[HSE] ordered MgSe0.5S0.5 in R-3m: theoretical direct band gap = 3.75 eV, theoretical SOC-corrected band gap = 2.77 eV
[HSE] Zn12ScZrTi4O7N11 in Pc: formation energy = -1.2 eV/atom
[r2SCAN+rVV10] Tl3AsO3 in R3m: formation energy = -0.9 eV/atom
[r²SCAN] V2FePd3 in P4/mmm: highest magnetic moment on any atom = 2.33 μB, magnetic polarization J = 0.00 T, magnitude of the spin polarization at the Fermi level = 0.00 %
[r²SCAN] Gd3AlO in Pm-3m: average volume per atom = 22 Å³ per atom
[r²SCAN] Mg18Ti6O23 in Pmmm: rigidity modulus = 136 GPa, Young's modulus E = 324 GPa
[HSE] ordered Cd0.5Zn0.5O in Pna2_1: theoretical electronic band gap = 1.6 eV
[r²SCAN] AuReN2(10-10) surface in P6_3/mmc: vacuum work function = 6.0 eV
[r²SCAN] Mg8TiHg7 in Pmm2: rigidity modulus = 21 GPa, Young's modulus E = 56 GPa
[r²SCAN] Dy4O5S in P-3m1: depth of the hole polaron level = 1.22 eV, self-trapping energy of the hole polaron = 0.22 eV
[r²SCAN] MoRe3C2 in P-6m2: average volume per atom = 12 Å³ per atom
[r2SCAN, without spin-orbit coupling, at 300 K] Ti15Sn4WO40 in P1: m*_DOS,e = 2.74 mₑ, hole density-of-states effective mass = 13.23 mₑ
[r2SCAN+rVV10] Sr6Bi2Mg2Te5 in R-3m: average volume per atom = 35 Å³ per atom
[a search for surface states (r2SCAN)] SrB2O4 in P2_1/c, face: (1 0 0): theoretical portion of the bandgap spanned by surface states = 2.98 eV, theoretical intrusion of filled surface bands into the bulk gap = 1.32 eV, theoretical in-gap extent of unoccupied surface states below the bulk CBM = 1.67 eV
[HSE] Li16Ca8Si7O28(O2)2 in I-42m: net spin moment = 0.0 μB/atom
[r²SCAN] CuZnS2 in I-42d: net spin moment = 0.0 μB/atom